Calculated properties

When the (110) surface of Cs2TaBr6 (space group Fm-3m) (15.1 Å film) is calculated with r²SCAN+SOC (remark: doubtful: it includes the strain energy of another functional's geometry), the surface energy is 0.1 J/m2.
We ran r2SCAN on the (101) Cr5Al surface (space group #123) (10.9 Å film) (remark: doubtful) and found that its mean distance to the nearest neighbour is 2.561 Å, its distance between the film's outermost nuclei is 10.63 Å and its shortest distance between two atoms is 2.506 Å.
When a neutral Si interstitial in Ca3Cu4Si2 (space group C2/m) (27-atom cell) is calculated with LDA, the density of states within about 0.4 eV of the Fermi level is 0.398 states/eV per atom.
When a V_Y^0 center in a sheet of YFBr2 (36-atom cell) is calculated with PBEsol, the theoretical widest gap near the Fermi level is 2.068 eV and the theoretical gap between filled and empty levels is 0.161 eV.
We ran r²SCAN+rVV10 on a Ga_In^0 center (site 2 of 4) in In2Ga2P3As (space group #160) (48-atom cell, from the pure elements) (remark: doubtful: it includes the strain energy of another functional's geometry) and found that its formation energy is -0.4 eV.
When Zr6ZnSb2 (space group #189) is calculated with LDA (remark: doubtful: it includes the strain energy of another functional's geometry), the formation energy is -0.6 eV/atom.
When the (110) surface of IrRh (space group Pmmn) (11.0 Å film) is calculated with HSE06, the density of states within about 0.2 eV of the Fermi level is 0.931 states/eV per atom.
When CoAuAgSn2 (space group #156) is calculated with HSE06, the density of states within about 0.2 eV of the Fermi level is 0.339 states/eV per atom, the spin polarisation near the Fermi level is -17.72 % and the largest spin moment on one atom is 1.434 μB.
When a Cl_Te center in Ga2Se2Te (space group #109) (1 in 8) is calculated with PBEsol+D3 (remark: doubtful: it includes the strain energy of another functional's geometry), the substitution energy is 0.0 eV.
We ran MS0 on TaNb2WS8 (space group #187) and found that its density of states within about 0.4 eV of the Fermi level is 0.505 states/eV per atom.
When the (100) surface of GaAlSb2 (space group Pmn21) (8.7 Å film) is calculated with rev-vdW-DF2 (remark: doubtful: it includes the strain energy of another functional's geometry), the surface energy is 0.6 J/m2.
When the (11-20) surface of Zr4SnC2Se (space group P-6m2) (5.1 Å film) is calculated with PET-MAD-S 1.6 (machine-learned potential), the surface energy is 2.1 J/m2.
When a neutral Ti-on-As antisite in Ti4As3 (space group I-43d) (28-atom cell, As-rich) is calculated with LDA (remark: doubtful: it includes the strain energy of another functional's geometry), the formation energy is 5.1 eV.
We ran HSEsol on the (001) surface of ScCuSSe (space group C2/m) (11.7 Å film) and found that its theoretical smallest direct gap is 1.979 eV.
We ran r2SCAN on the (110) Sc3RhAu2 surface (space group #123) (9.3 Å film) and found that its work function is 3.6 eV.
We ran r²SCAN+rVV10 on a N_i^0 center in ZrFe10Si2 (space group #12) (26-atom cell) and found that its density of states within about 0.4 eV of the Fermi level is 0.540 states/eV per atom, its spin polarisation near the Fermi level is -15.21 %, its net spin moment of the cell is 46.73 μB and its largest spin moment on one atom is 2.830 μB.
When the (100) Mg2YIn3 surface (space group #65) (6.8 Å film) is calculated with MS0 (remark: doubtful: it includes the strain energy of another functional's geometry), the surface energy is 0.9 J/m2.
When BaAl2S2Se2 (space group #66) is calculated with PET-OMat-S (machine-learned potential), the shear modulus (Hill average) is 17.58 GPa, the Young's modulus (Hill average) is 43.85 GPa and the Poisson's ratio (Hill average) is 0.247.
We ran PBEsol on the (010) surface of Co2V2O7 (space group C2/m) (4.2 Å film) and found that its work function is 5.5 eV.
When Nb2PtSi2 (space group #127) is calculated with r²SCAN+rVV10, the density of states within about 0.4 eV of the Fermi level is 0.526 states/eV per atom.
When a Cl_S center (4-fold site) in trivanadium tetrasulfide (space group #176) (1 in 16) is calculated with HSE06, the density of states within about 0.4 eV of the Fermi level is 0.174 states/eV per atom.
When a two-dimensional crystal of Ta2S (space group #129) (1 layer) is calculated with rVV10, the cleavage energy is 0.7 J/m2.
When BaMg2P2O8 (space group #147) is calculated with HSE06, the theoretical band gap is 6.7 eV.
We ran PBEsol on Sr2Bi2O2Te3 (space group #12) (remark: doubtful) and found that its hole mass (harmonic mean over directions) is 0.384 m_e.